First-principles data

At the optB88-vdW level, ScHfRhZn (space group P4mm) shows a V/N of 18 A^3/atom.

At the DFT-r2SCAN level, Sc2SiSe (space group P4/mmm) shows an intrinsic resistivity at 300 K of 19 μΩ·cm.

According to DFT-HSE06, EuIn2O4I (space group P4/mmm) has a V/N of 18 A^3/atom.

According to vdW-DF3-opt1, K2HSCl (space group P2_1/m) has a V/N of 25 A^3/atom.

According to rVV10, BaO (space group P63mc) (on the lattice of PbO) has a min. optical phonon freq. at Γ (imag. as negative) of 31.68 cm⁻¹.

According to r²SCAN+D3(BJ), PNO2F6 (space group Cmmm) (pressurized to 0.5 GPa) has a min. optical phonon freq. at Γ (imag. as negative) of 18.26 cm⁻¹.

At the DFT-PBEsol level, Ba3VSe5 (space group I4/mcm) shows an elastic stiffness coefficient c44 of 28.82 GPa, a largest local spin magnetic moment μ_spin of 0.893 μ_B, a Poisson's ratio ν_H in the Hill approximation of 0.268, a speed of sound (longitudinal, polycrystalline) of 3.451 km/s, a speed of sound (shear waves, polycrystal) of 1.942 km/s and a Debye temperature from elastic constants of 209.6 K.

At the DFT-PBEsol level, ordered Ta0.5Nb0.5W2 (space group Cmm2) shows a min. optical phonon freq. at Γ (imag. as negative) of 60.39 cm⁻¹, an electron-phonon coupling constant λ of 0.264 and an electron MFP at 300 K of 15.09 nm.

At the DFT-HSE06 level, ordered In0.25Al0.75As0.25Sb0.75 (space group P3m1) (remark: without LO-TO splitting) shows a highest phonon wavenumber at q = 0 (without LO–TO splitting) of 354 cm⁻¹.

According to HSE06+BSE, Mg2OS (space group Pmmn) has a refractive index at 589 nm including excitonic effects of 2.287.

At the MACE-MPA-0 (machine-learned potential) level, Na2YScS4 (space group P2/m) shows a Debye temperature from elastic constants of 361.1 K.

According to r²SCAN+D4, Li2HgBr4 (space group I-42m) (pressurized to 1.5 GPa) has a calculated E_gap of 2.7 eV.

According to r²SCAN+rVV10, In2AlP2As (space group P-3m1) (remark: doubtful: it includes the strain energy of another functional's geometry) has an E_f of -0.2 eV/atom.

According to DFT-PBEsol, RbLuRuH6 (space group F-43m) (remark: doubtful) has a hole effective mass (harmonic mean over directions) of 3.537 m_0.

At the DFT-HSE06 level, Ta2Nb2CN (space group P3m1) shows a min. optical phonon freq. at Γ (imag. as negative) of 75.87 cm⁻¹.

At the WC level, ordered Hg0.25Zn0.75Te (space group Cm) shows a hole effective mass (harmonic mean over directions) of 0.199 m_0.

At the DD-RSH-CAM level, ordered BaS0.5Te0.5 (space group R-3m) shows a calculated E_g^dir of 3.110 eV.

According to MS-PBEl, hafnium oxide (HfO2) (space group C2/m) (keeping the TiO2 lattice) has a calculated E_gap of 5.2 eV. When unstrained HfO2 (phase not stated) is measured, the band gap is 5.6 eV.

At the MACE-MPA-0 (machine-learned potential) level, TaMoCN (space group Imm2) shows a V/N of 11 A^3/atom.

According to DFT-r2SCAN, Ba2TlVO6 (space group I4/m) (remark: doubtful) has a compression modulus of 145 GPa.

According to DFT (LDA), ordered Rb0.5K0.5AuC2 (space group P-4m2) has a V/N of 23 A^3/atom.

According to DFT-PBEsol, TiMo3Si2C6 (space group P3m1) has an E_f of 0.2 eV/atom.

At the RPA@r²SCAN level, wurtzite beryllium sulfide shows an E_f of -1.4 eV/atom. Measurements on BeS (F-43m) find a formation enthalpy of -234.3 kJ/mol (298 K).

At the PBEsol on HSE06 bands with spin–orbit coupling level, BeZnTe2 (space group P-4m2) shows a hole mobility μ_h at 300 K (averaged over directions) of 237.2 cm²/Vs, a basal-plane hole mobility at 300 K of 256.4 cm²/Vs, a μ_h (∥ c, 300 K) of 198.8 cm²/Vs, a longitudinal hole mobility μ_h (along the stress, T = 300 K) of 198.8 cm²/Vs and a mean transverse hole mobility μ_h (⊥ loading axis, T = 300 K) of 256.4 cm²/Vs.

At the DFT-HSE06 level, RuB (space group P-6m2) shows a V/N of 10 A^3/atom.

According to PBE0-1/3, sulfur trioxide (SO3) (space group P2_1/c) (+1% (010) biaxial strain) has a calculated E_g^dir of 9.323 eV.

According to DFT-r2SCAN, VZrCN (space group R3m) has an E_f of -1.1 eV/atom.

According to DFT-PBEsol, BeHgMgTe3 (space group Imm2) has a V/N of 30 A^3/atom.

According to DFT-PBEsol, LaAu2ZnGa2 (space group P-3m1) has an elastic stiffness coefficient c33 of 119.8 GPa, an elastic stiffness coefficient c44 of 26.94 GPa, a Drude ħω_p (rms average over x, y and z) of 4.966 eV, a bare in-plane plasma frequency ω_p,ab of 5.369 eV, a bare c-axis plasma frequency ω_p,c of 4.042 eV and a direction-averaged ρλ of 13.07 10⁻¹⁶ Ω m².

According to r²SCAN+rVV10, ordered W0.75Mo0.25Se2 (space group P-6m2) (+2.4% (0001) biaxial strain) has a min. optical phonon freq. at Γ (imag. as negative) of 14.89 cm⁻¹.

According to DFT (LDA), LaRuCoB2 (space group I-4m2) has a DOS within ~0.2 eV of E_F of 0.322 states/eV per atom.

According to DFT-PBEsol, galena (lead sulfide) (uniaxial strain ε = +0.5% along [110]) (remark: doubtful: the gap is so narrow that the bands may be crossed or inverted) has a calculated E_gap of 0.1 eV. When unstrained PbS (Fm-3m) is measured, the band gap is 0.41 eV (bulk).